{"compound": "PbHfS3", "space_group": "Pnma", "system": "(010) facet, 3.8 Å slab", "method": "DFT (PBE)", "surface energy per unit area [J m-2]": 0.27}
{"compound": "Ge5Si", "space_group": "I-4m2", "system": "(100) facet, slab thickness 6.1 Å, H-passivated", "method": "PBE0@PBE", "calculated Eg^dir [eV]": 2.787}
{"compound": "WMoO6", "space_group": "Pmn2_1", "system": "two-dimensional structure, 2 layers thick", "method": "DFT (PBE)", "ionization potential (IP) [eV]": 8.84}
{"compound": "Pt4Ni3PdSi8", "space_group": "Pm", "method": "PET-OMat-S (machine-learned potential)", "shear modulus (VRH average) [GPa]": 66.63, "Young's modulus (Voigt–Reuss–Hill average) [GPa]": 176.3, "Γ-point frequency of the computational cell's topmost phonon branch [cm^-1]": 423.4, "PtNiSi2–PtPdSi2 mixing energy (Pm endmembers as reference) [meV per atom]": -1.614}
{"compound": "InAl2P2As", "space_group": "Imm2", "method": "PET-OMat-S (machine-learned potential)", "shear modulus (VRH average) [GPa]": 38.17, "Young's modulus (Voigt–Reuss–Hill average) [GPa]": 96.73}
{"compound": "TaSnSe4", "space_group": "P2/m", "system": "two-dimensional structure, 3 layers thick", "method": "DFT (LDA)", "cleavage energy [J m-2]": 0.36}
{"compound": "D019 Ti3In", "space_group": "P63/mmc", "system": "(0001) surface, 9.5 Å film", "method": "DFT (PBEsol)", "mean nearest-neighbour distance [Å]": 2.781, "slab thickness between the outermost nuclei [Å]": 7.474, "shortest interatomic distance d_min [Å]": 2.743}
{"compound": "hafnia", "space_group": "P4_2/nmc", "system": "(100) facet, 3.6 Å slab", "method": "HSE06@PBE", "calculated Eg^dir [eV]": 5.664, "measured": "bulk HfO2 (phase not stated): smallest direct gap 5.9 eV"}
{"compound": "HfVO4", "space_group": "Cmmm", "method": "DFT (PBEsol)", "average volume per atom [Å³ per atom]": 11.0}
{"compound": "PdCoIr2Si8", "space_group": "Cmmm", "method": "MACE-MPA-0 (machine-learned potential)", "ΔHf [eV per atom]": -0.42}
{"compound": "PtPdSi2", "space_group": "P21/m", "system": "neutral Pd vacancy, 32-atom cell", "method": "DFT (PBEsol)", "average outward breathing displacement of the defect's nearest neighbours [Å]": -0.092, "largest atomic shift in the host crystal [Å]": 0.238}
{"compound": "Sc2O3", "space_group": "R-3c", "system": "(0001) surface, 7.2 Å film", "method": "DFT (PBE)", "E_vac − E_CBM [eV]": 3.45}